With PBEsol on r2SCAN geometries, we obtain for an extra Cu atom in amorphous hydrogenated SiC (SiC:H) containing 42% H (charge: +1, configurational average over supercells) (remark: not checked against measurements; the glass is a bond-switching model) a barrier to migrate 10 Å from its lowest site of 1.37 eV.
With DD-PBE0 on r2SCAN geometries, we obtain for a single Sc impurity in organosilicate low-k glass (SiCOH) with one methyl group for each three Si (charge: +1, configurational average over supercells) (remark: not checked against measurements; the glass is a bond-switching model; a saddle is unconfirmed; an electronic state is unsure) a barrier to migrate 10 Å from its lowest site of 2.94 eV.
With HSE06 on r2SCAN geometries, we obtain for a single interstitial W atom in a-TiO₂ (charge: +6, configurational average over supercells) (remark: not checked against measurements; a learned potential made the glass; a saddle is unconfirmed; a lower path may be missing) a barrier to migrate 10 Å from its lowest site of 5.06 eV.
With r2SCAN+rVV10 on r2SCAN geometries, we obtain for a single interstitial Co atom in a-MgSiO₃ (charge: +1, configurational average over supercells) (remark: not checked against measurements; a learned potential made the glass) a barrier to migrate 10 Å from its lowest site of 1.81 eV.
Calculations on an Mn-atom interstitial in amorphous SiCN:H film material with hydrogen concentration of 39 at.% (charge: 0, configurational average over supercells) with r2SCAN+rVV10 on r2SCAN geometries (remark: not checked against measurements; the glass is a bond-switching model; a lower path may be missing) yield a barrier to migrate 10 Å from its lowest site of 2.73 eV.
Calculations on a single interstitial W atom in a-GeSe (charge: 0, configurational average over supercells) with DD-PBE0 on r2SCAN geometries (remark: not checked against measurements; a learned potential made the glass; a saddle is unconfirmed; a lower path may be missing) yield a barrier to migrate 10 Å from its lowest site of 3.06 eV.
Calculations on an extra Ga atom in amorphous Zn2SiO4 (charge +3, mean over cells) with DD-PBE0 on r2SCAN geometries (remark: not checked against measurements; a learned potential made the glass; a lower path may be missing) yield a barrier to migrate 10 Å from its lowest site of 2.67 eV.
With r2SCAN+rVV10 on r2SCAN geometries, we obtain for a single interstitial Ir atom in a-Zr₂Al₂O₇ (charge: +1, configurational average over supercells) (remark: not checked against measurements; a learned potential made the glass; a lower path may be missing) a barrier to migrate 10 Å from its lowest site of 3.89 eV.
With DD-PBE0 on r2SCAN geometries, we obtain for H-free amorphous silicon oxycarbide (9% C) with one extra Mg atom (charge: 0, configurational average over supercells) (remark: not checked against measurements; the glass is a bond-switching model; a lower path may be missing) a barrier to migrate 10 Å from its lowest site of 3.09 eV.
Calculations on a single Mo impurity atom in densified SiO₂ glass (charge: 0, configurational average over supercells) with HSE06 on r2SCAN geometries (remark: not checked against measurements; the glass is a bond-switching model) yield a barrier to migrate 10 Å from its lowest site of 2.50 eV.
Calculations on a single In impurity atom in densified SiO₂ glass (charge: +1, configurational average over supercells) with r2SCAN+rVV10 on r2SCAN geometries (remark: not checked against measurements; the glass is a bond-switching model) yield a barrier to migrate 10 Å from its lowest site of 2.34 eV.
With r2SCAN+rVV10 on r2SCAN geometries, we obtain for a single interstitial Ir atom in a-MgAl₂O₄ (charge: 0, configurational average over supercells) (remark: not checked against measurements; a learned potential made the glass; a lower path may be missing) a barrier to migrate 10 Å from its lowest site of 2.56 eV.